Computed values

At the LAK on r2SCAN geometries level, an In atom (bonded to 5 O; 3.68 Å from the defect) at an O vacancy holding one H (charge -1; as H on metal; the missing O was bonded to 3 Ga; nearest metals Ga at 1.8 Å, Ga at 1.8 Å, Ga at 2.0 Å, Ga at 3.3 Å and Ga at 3.6 Å) in amorphous In-Ga oxide (In:Ga = 1:5) (remark: such values missed their lab check, which had only other elements; a learned potential made the glass; metals trap two of the electrons, and in HSE06 such forms are almost never as stable as charge +1) shows a ¹¹⁵In quadrupole coupling C_Q (eQV_zz/h) of -273 MHz.